cubic yttrium oxide (Ia-3, No. 206), Sb on the Y site, charge -3, spin 1/2, on the Y site with 6 O at a mean 2.28 Å, about C2 symmetry, nucleus: Sb with 2 O at 2.15 to 2.16 Å, part of the defect and with the most spin | hybrid DFT (HSE06) (remark: this charge is never the stable one; the isotropic part lacks core polarization) | ¹²¹Sb principal hyperfine coupling constant of smallest magnitude 380 MHz | intermediate-magnitude principal value of the ¹²¹Sb hyperfine tensor -834 MHz | ¹²¹Sb A-tensor eigenvalue with the largest absolute value -854 MHz